Calculated properties

Calculations on Ac2AgNiO6 (P21/c) with r2SCAN+U yield a NN Ni–O separation of 1.94 Å, a NN Ag–O separation of 2.06 Å and a NN Ac–O separation of 2.55 Å.

With DFT-HSE06, we obtain for C8H22N2O7 (P21) a theoretical energy band gap of 6.49 eV.

Calculations on phosgenite (Pb₂(CO₃)Cl₂) with DFT-r2SCAN yield a NN C–O separation of 1.28 Å, a NN Pb–O separation of 2.37 Å and a NN Pb–Cl separation of 3.04 Å.

With r2SCAN+U, we obtain for trigonal RbNaUCl₆ (P3̄1c) a theoretical energy band gap of 1.93 eV.

Calculations on rhombohedral La₂MgPtO₆ (R3̄) with DFT-r2SCAN yield a theoretical smallest direct gap including spin–orbit coupling (SOC) of 2.66 eV.

With DFT-r2SCAN, we obtain for Ta5Nb5W2 (C2/m) an average Bader charge of Ta of 0.14 e, an average Bader charge of Nb of 0.27 e and an average Bader charge of W of -1.03 e.

Calculations on BaAc2NpN5 (Immm) with DFT-r2SCAN yield a 5p-projected electron count per Ba site in the occupied bands of 5.9, an occupied Ba 5p band centre relative to the VBM of -13.09 eV, a 6d-projected electron count per Ac site in the occupied bands of 1.4, an occupied Ac 6d band centre relative to the VBM of -2.48 eV, a 5f-projected electron count per Ac site in the occupied bands of 0.4 and an occupied Ac 5f band centre relative to the VBM of -2.04 eV.

With r2SCAN+rVV10, we obtain for monoclinic Rb₂TlSbCl₆ (P2₁/c) a NN Sb–Cl separation of 2.65 Å, a NN Tl–Cl separation of 3.06 Å and a NN Rb–Cl separation of 3.25 Å.